Computed values

Crystal	Symmetry	Case	Functional	Remark	Result
interstitial O near the interface of amorphous Al2O3 on amorphous InGaZn4O7	-	0.1 Å into the amorphous Al2O3 from interface 1, bonded to 2 O at charge +2, bonded to 2 Al + 3 Zn at charge -2	HSE06	one site in one model; a metastable level; the glass itself may hold the carrier; its depth differs with its charge; this method missed its lab check; includes rebonding	ΔQ (+2/+1) 18.0 amu^½ Å
m-ZrO2	-	Ru_{Zr} center, charge 0, spin 1, about C1 symmetry, nucleus: O with 1 Ru at 1.98 Å and 2 Zr at 2.07 to 2.09 Å, 1.98 Å from the atom with the most spin	DD-PBE0 on HSE06 geometries	-	isotropic ¹⁷O HFCC -0.71 MHz; ¹⁷O dipolar hyperfine coupling T (A∥ = a_iso + 2T) -3.02 MHz; nuclear quadrupole coupling constant of ¹⁷O -4.66 MHz; local spin population from Voronoi analysis 0.011 electrons
short-circuited TaN(111)/Hf0.5Zr0.5O2(001)/TaN(111) capacitor with a polar Pca2_1 film and Ta-terminated electrodes	-	8 cation planes thick, ordered alloy, rock-salt TaN strained to fit the film, abrupt single-domain model, polarization counted from cubic fluorite, with 1/2 O added and 1/2 H added for each outermost cation at its top interface	TASK on r2SCAN+rVV10 geometries	not checked against measurements; an electrode reconstructed	difference in average electron barrier height of the two interfaces (polarization up minus down) 0.16 eV
Mo(PF3)6(ads) → Mo(PF3)5(ads) + PF3(ads) on N-covered Mo(110), initial N coverage 4.6 atoms nm⁻²	-	1.75 nm² surface supercell	rev-vdW-DF2	this method missed its lab check on clean surfaces' barriers; the layer rearranges into a higher form than its reference, and a lower one may exist; an adsorbed state may be short-lived; the search may have missed a lower arrangement of the layer; only an estimate, as no saddle converged	reverse barrier referenced to the products adsorbed separately 4.18 eV
cubic ZnS	-	S_{Zn} center, spin magnetic moments of 0 and 1 μB in charge states 0 and -1, respectively	DD-r2SCAN	-	ΔQ (0/-1) 6.34 amu^½ Å; max. atomic displacement, 0/-1 0.62 angstrom
cubic Pt	Fm-3m	Mn_Pt at the unstable stacking fault along the 1/6[11-2] slip path on (111)	RPBE on r2SCAN geometries	not checked against measurements	segregation energy at the site closest to the fault plane (negative = bound) 0.018 eV; ΔE_seg (most favorable site near the fault, negative = segregation favored) -0.042 eV
product complex of the gas-phase ligand exchange Ir(hfac)(CO)2 + BH3 → IrH(CO)2 + BH2OC(CF3)(CHC(CF3)(O))	-	singlet; hfac: hexafluoroacetylacetonate	PBE0-D3(BJ)//ωB97X-D3(BJ)	not checked against measurements	enthalpy change from the free reactants at 298 K -90.9 kJ mol⁻¹
TiF4/purge/SiH3Cl/purge sequence for thermal ALD of TiSi2 on Si-terminated C49-TiSi2(021) (cell with a < c < b)	-	doses: 10 Pa for 2 s then 100 Pa for 10 s, with 5 s purges	a mean-field microkinetic model on RPBE//rev-vdW-DF2 (worse than guessing on published processes)	this model missed its lab check; some by-products' volatility is assumed; saturation is unsure, as dense layers rebuild the surface; no growth of TiSi2; that may be false, as this functional puts deposition too far uphill	net Si deposition per ALD cycle at 100 °C 0.00 atoms/nm²; net Ti deposition per ALD cycle at 100 °C 0.00 atoms/nm²; net Si deposition per ALD cycle at 200 °C 0.00 atoms/nm²; net Ti deposition per ALD cycle at 200 °C 0.00 atoms/nm²; net Si deposition per ALD cycle at 300 °C 0.00 atoms/nm²; net Ti deposition per ALD cycle at 300 °C 0.00 atoms/nm²
non-crystalline In-Ga oxide of metal composition In:Ga = 1:5	-	O atom (bonded to 1 In and 2 Ga at 1.83 to 2.21 Å), quenched sample no. 4, free of defects	HSE06 on r2SCAN geometries	such values missed their lab check; a learned potential made the glass	¹⁷O quadrupole coupling C_Q (eQV_zz/h) -4.51 MHz
GaAlSb2	P-4m2	Ge on Ga's site, an ordered alloy	r2SCAN+rVV10	-	Bader charge of the Ge atom in charge state +1 0.05 e; Bader charge of the Ge atom in charge state 0 0.08 e
hexagonal Os	P6_3/mmc	Sn diffusion via vacancies, Os-site substitutional–vacancy pair, vacancy also on the Os site	PBEsol on r2SCAN geometries	not checked against measurements	in-plane migration barrier, (001) plane 3.47 eV; upper bound on the migration barrier for three-dimensional diffusion 3.63 eV; peak energy of the highest impurity–vacancy exchange step, measured from the most strongly bound impurity–vacancy pair 1.11 eV; solute–vacancy binding enthalpy at 0 K (positive when the pair is bound) 0.89 eV
MgO	-	nearest-neighbor Li_{Mg}–V_{Mg} pair, charge -1, S = 1, approximately C2v symmetry	PBEsol on HSE06 geometries	-	total net spin on lithium atoms -0.01 electrons; total net spin on magnesium atoms -0.01 electrons; total net spin on oxygen atoms 2.02 electrons
In-Ga-Zn oxide (amorphous, 3:1:1 metal atomic ratio)	-	O atom (bonded to 2 In and 1 Zn; 2.40 Å from the defect) at an O vacancy holding one H (charge -1; as H on metal; the missing O was bonded to 2 In and 2 Zn; nearest metals Zn at 1.7 Å, In at 1.9 Å, Zn at 2.2 Å, In at 2.4 Å and Zn at 3.3 Å)	r2SCAN	such values missed their lab check; a learned potential made the glass; it may ionize in a larger cell; metals trap two of the electrons, and in HSE06 such forms are almost never as stable as charge +1	¹⁷O quadrupole coupling C_Q (eQV_zz/h) 5.17 MHz; electric field gradient asymmetry parameter 0.20
non-crystalline Ga-Zn oxide of metal composition Ga:Zn = 1:1	-	Zn atom (bonded to 4 O; 3.68 Å from the defect) at an O vacancy (charge +2; the missing O was bonded to 2 Ga and 1 Zn; nearest metals Ga at 1.8 Å, Zn at 2.5 Å, Ga at 2.6 Å, Ga at 2.7 Å and Ga at 3.4 Å)	HSE06 on r2SCAN geometries	such values missed their lab check; a learned potential made the glass; includes a lasting rearrangement of the glass	C_Q(⁶⁷Zn) -14.9 MHz
interstitial hydrogen in amorphous indium gallium zinc oxide (In:Ga:Zn = 10:1:1)	-	N = 177 atoms, sample 1, EF − E_CBM = 0, with respect to ½H2	HISS	a learned potential made the glass; the activation energy is too high, to judge by measurements	E_f + Em (lowest formation energy, long-range migration barrier), q = +1 0.20 eV
amorphous In-Zn oxide (In:Zn = 1:5)	-	O atom (bonded to 1 In and 3 Zn; 2.94 Å from the defect) at interstitial H (charge -1; as H on metal; nearest metals Zn at 1.7 Å, In at 1.9 Å, Zn at 2.7 Å, Zn at 2.8 Å and Zn at 3.0 Å)	HSE06 on r2SCAN geometries	such values missed their lab check; a learned potential made the glass; usually not the lowest form at this charge; includes a lasting rearrangement of the glass; the sign means little, as η is near 1	¹⁷O quadrupole coupling C_Q (eQV_zz/h) 1.68 MHz